crystal & case & method & distance from the Hf atom to its nearest neighbour, S (charge +1) [Å] & displacement of the Hf atom from the lattice site (charge +1) [Å] & distance from the Hf atom to its nearest neighbour, S (charge -1) [Å] & displacement of the Hf atom from the lattice site (charge -1) [Å] \\
\hline
orthorhombic Sb$_{2}$S$_{3}$ & Hf$_\text{Sb}$ defect, Wyckoff 4c, CN = 5 (S), d$_{avg}$ = 2.70 Å & HSE06 & 2.48 & 0.13 & 2.59 & 0.32 \\